DFT results

## SiO2(101) (α-cristobalite, single SiOH: 4.9 nm⁻²), C atom (in C7H20HfN3; bonded to 3 H and C; one of 2 alike) of the adsorbed product of the step O-Hf(NEtMe)3* + MeNH2 → O-Hf(NHMe)(NEtMe)2* + HNEtMe (earlier: Hf(NEtMe)4 binds at O-H and loses NEtMe as HNEtMe), adsorption density 0.61 nm⁻²
PBEsol ΔSCF on r²SCAN+rVV10 geometries results
remark: its lab check passed, but had no case like this; the product may have lower forms
C 1s binding energy (referenced to the vacuum level of the adsorbate-free surface, calibrated to one measured line): 289.75 eV

## gas-phase dissociation GaCl3(py) → GaCl2(py) + Cl, py: pyridine
PBE0-D3(BJ)//ωB97X-D3(BJ) results
remark: not checked against measurements
BDE(0 K): 4.43 eV